According to r2SCAN+rVV10, bis(ethylcyclopentadienyl)ruthenium adsorbed on a full inhibitor layer of (dimethylamino)trimethylsilane (bound by SiMe3(NMe2) + H* → SiC3H9* + C2H7N; 3.3 per nm²), less one molecule per cell, on Si₀.₅Ge₀.₅(100) carrying OH on the Si and H on the Ge of each dimer, alternately on either side of the row (1.22 nm² supercell) (remark: one random arrangement of the alloy) has a shortest distance from the molecule's Ru to the surface's H of 2.83 Å and a height of the precursor's Ru above the undisturbed layer's top heavy atom of 0.7 Å.
According to rev-vdW-DF2//r2SCAN+rVV10, an inhibitor layer of aniline (bound by aniline → C6H6N* + ½ H2) on clean Ru(101̄0) (0.92 nm² supercell) (remark: r2SCAN+rVV10 missed its lab check on layers' densities and losses; its electronic state is in doubt; this form may be reached only by further steps) has a saturation coverage (until sites run out or further molecules gain over 2.0 eV less than the first) of 3.3 molecules per nm².